Computed values

r²SCAN+rVV10 gives BaTeSe2 (space group P-42_1m) a density of 5.94 g/cm³, an energy above competing phases of -35 meV/atom and a cohesive energy of 3.81 eV/atom.

r²SCAN predicts that nickel gallium boride (Ni12Ga4B) (space group Im-3m) has a density of 8.94 g/cm³, an energy above competing phases of 10 meV/atom, a cohesive energy of 4.59 eV/atom and a states at Fermi level of 0.56 per eV per atom.

r²SCAN gives barium aluminum tin oxide (Ba5Al12SnO24) (space group P3) a density of 4.01 g/cm³, an energy above competing phases of 30 meV/atom and a cohesive energy of 6.18 eV/atom.

r²SCAN gives cobalt rhodium aluminum germanide (CoRhAlGe2) (space group P3m1) a density of 7.68 g/cm³, a cohesive energy of 4.63 eV/atom and a states at Fermi level of 0.259 per eV per atom.

r²SCAN predicts that ordered ZnTe0.5S0.5 (space group R3m) has a density of 5.03 g/cm³, an energy above competing phases of 84 meV/atom and a cohesive energy of 2.72 eV/atom.

r²SCAN predicts that Si27As4 (space group I-43m) has a density of 2.76 g/cm³, an energy above competing phases of 21 meV/atom and a cohesive energy of 4.45 eV/atom.

r²SCAN gives the La-Ni-Bi compound La5NiBi2 (space group Pnma) a density of 7.50 g/cm³, a cohesive energy of 4.38 eV/atom and a states at Fermi level of 0.533 per eV per atom.

r²SCAN predicts that magnesium platinum vanadium oxide (Mg7PtV16O48) (space group P-1) has a density of 3.95 g/cm³, an energy above competing phases of 21 meV/atom and a cohesive energy of 5.75 eV/atom.